- YPdAuZn5 (C2/m): GGA-PBEsol (remark: doubtful: the cell and its end members may not have kept one structure) mixing enthalpy with respect to Immm YAu₂Zn₅ and Immm YPd₂Zn₅ 2.778 meV atom⁻¹